First-principles data

Within HSE06 ΔSCF on r2SCAN+rVV10 geometries, a surface O atom (bonded to Si, and to Al of the adsorbate; 0.3 Å below the adsorbate-free surface's top heavy atom) beside the adsorbed product of the step O-AlEt2* + H2O → O-AlEt(OH)* + C2H6 (earlier: AlEt3 monomer binds at O-H and loses Et as C2H6) on α-cristobalite SiO2(101) with 4.9 single silanols per nm² (coverage 0.61 per nm²) (remark: its lab check passed, but had no case like this; the product may have lower forms) is found to have an EB(O 1s) (adsorbate-free surface E_vac = 0, calibrated to one experimental line) of 536.70 eV and an O 1s chemical shift referenced to the substrate's own O 1s line of -1.25 eV.